DFT results

Within r2SCAN+SOC, YCoAl2 (Cmcm) (uniaxial [100] strain of +1%) is found to have a DOS within ~0.2 eV of EF of 0.725 states/eV per atom, a strain-induced change in total energy of 0.730 meV per atom and a uniaxial tensile stress (negative in compression) of 1.233 GPa. Within PET-OMat-S (machine-learned potential), Y8Si5C (I-4) (+1.2% biaxial strain in the (001) plane) is found to have a strain-induced change in total energy of 3.369 meV per atom and a mean in-plane stress (negative in compression) of 1.887 GPa. Ga3Al2PAs4 (R3m) (uniaxial [11-20] strain of -2.4%) was studied in DFT (PBEsol), where its strain-induced change in total energy equals 4.750 meV per atom and its uniaxial tensile stress (negative in compression) equals -2.889 GPa. cubic perovskite SrFeO3 (under biaxial strain of +3% in the (110) plane) was studied in PBEsol+DMFT, where its maximum long-time d-shell magnetic moment in the paramagnetic phase equals 3.761 μ_B and its largest instantaneous d-shell magnetic moment equals 3.921 μ_B. Within vdW-DF3-opt1, Nb3Rh (P4/mmm) is found to have a DOS within ~0.2 eV of EF of 0.896 states/eV per atom, a mean Fermi velocity ⟨vF⟩ of 3.823 10⁵ m/s and an energy per atom referenced to the Pm-3n structure of 41.21 meV per atom. Within MACE-MPA-0 (machine-learned potential), LaZrNi2 (Amm2) is found to have a shear modulus (VRH average) of 23.17 GPa, a VRH Young's modulus of 62.47 GPa, a Poisson's ratio (Hill) of 0.348, a longitudinal wave velocity of the polycrystalline aggregate of 3.682 km/s, a S-wave velocity of the polycrystalline material of 1.778 km/s and a Debye temperature derived from elastic moduli of 220.4 K. W2CrSe4Te2 (P3m1) was studied in optB88-vdW (remark: not the ground state; doubtful), where its V/N equals 22.9 Å^3/atom. Within r2SCAN meta-GGA, NaHg2GaS4 (I-42m) (with the lattice vectors of AgHg2GaS4) is found to have a softest optical mode frequency at q = 0 (negative if unstable) of 21.44 cm-1.